DFT results

fluorinated wurtzite ZnO(10-10) (F coverage 11.9 nm⁻²), surface Zn atom (bonded to 2 F and O, and to O of the adsorbate; 0.2 Å below the adsorbate-free surface's top heavy atom) beside intact adsorbed iPrOH, coverage = 0.75/nm2 by r2SCAN+rVV10 (remark: the surface is metastable, as it has a lower form; a bond of the surface opens) => shortest Zn-F bond distance 1.90 Å, maximum Zn–F bond length 1.96 Å, r(Zn-O) 1.94 Å, d(Zn–O_ads) 1.98 Å